Calculated properties

Crystal, Space group, Theory, Phonon resistivity ρ_ph perpendicular to c at room temperature [micro-ohm cm], e-ph resistivity at room temperature (I ∥ c) [micro-ohm cm], λ, Mean free path l_e of conduction electrons at room temperature [nm]
AgAu2Mg2Ti2Zn, P-4m2, r2SCAN meta-GGA, 27.67, 29.63, 0.263, 7.471
intermetallic Au3In, I4/mmm, DFT (PBEsol), 9.329, 11.35, 0.464, 10.43